W₃NiIr₄ [#139] was studied in r2SCAN, where its mean Bader charge (W) equals 1.02 e, its mean Bader charge (Ni) equals 0.08 e and its mean Bader charge (Ir) equals -0.79 e.